Calculated properties

## α-cristobalite SiO2(101) with 4.9 F per nm², etch step (*O)2SiF2 + CF3(g) → (*O)SiF2(CF3) + *O• (CF3• breaking the Si-O back bond, from the Si side; once the site has reacted with 1 HF), 1.63 nm² cell
transition-state theory on HSE06-D3(BJ)//r2SCAN+rVV10 results
remark: this method missed its lab check on barriers; a lower path may exist; its electronic state is in doubt; semilocal DFT tends to lower or remove radicals' barriers
base-10 logarithm of the reaction rate in s⁻¹ per unoccupied site, starting from the gaseous reactant at 1 Torr and 25 °C: -43.2
base-10 logarithm of the reaction rate in s⁻¹ per unoccupied site, starting from the gaseous reactant at 1 Torr and 250 °C: -23.8
base-10 logarithm of the reaction rate in s⁻¹ per unoccupied site, starting from the gaseous reactant at 1 Torr and 600 °C: -13.3
log10 k (k in s⁻¹, reaction from the adsorbed state, 25 °C): -34.5